Computed values

formula; space group; method; remark; magnetic moment per atom [Bohr magnetons per atom]
rhombohedral Ti2CoCaO6; R3; r2SCAN+U; -; 0.00
monoclinic MoNb4Ti2Hf; C2/m; r2SCAN meta-GGA; -; 0.00
tetragonal Ir2SrAs2; P4/nmm; r2SCAN meta-GGA; -; 0.00
tetragonal Au2AgPd; P4/mmm; r2SCAN meta-GGA; -; 0.00
cubic OsW2Ti; F-43m; r2SCAN meta-GGA; -; 0.00
Cu2ZnTi2Ta2O12; P222; r2SCAN+U; the magnetic order is undecided; 0.00
AgHg2GaS4; I-42m; r2SCAN+rVV10; -; 0.00
trigonal AlBe2KO4; P-3m1; r2SCAN meta-GGA; -; 0.00
orthorhombic Mg3Li2Rb2H3F7; Immm; r2SCAN+rVV10; -; 0.00
Ga2Al2Sb3As; P-4m2; r2SCANh; -; 0.00
monoclinic GeS; C2/m; r2SCAN+rVV10; -; 0.00
LiCu2Bi9; P3m1; r2SCAN+rVV10; -; 0.00
Ga2O3; Ia-3; HSEsol; -; 0.00
hexagonal NiNd4Si3O13; P6_3; r2SCAN meta-GGA; "4f moments left out; the magnetic order is undecided"; 0.10
cubic TaTi3Sr4O12; Im-3m; r2SCAN meta-GGA; -; 0.00
Pm2BiI2; R-3m; rev-vdW-DF2; 4f moments left out; 0.00